First-principles data

| compound | theory | remark | transition-state Ta–O bond length for the bond being broken [angstrom] | d_TS(O-H), forming bond [angstrom] | modulus of the imaginary harmonic frequency of the transition structure on a rigid slab [cm-1] | Q_ads^TS (Bader, net) [e] | change in forward activation energy on including zero-point energy [eV] |
|---|---|---|---|---|---|---|---|
| Ta(CH3O)5(a) + H(a) → Ta(CH3O)4(a) + CH3OH(a) on an ε-TaN(10-11) slab terminated by N atoms | rev-vdW-DF2 | the saddle is only one stage's, and another may be higher; DFT didn't follow the whole path | 3.13 | 0.99 | 64 | -0.18 | 0.07 |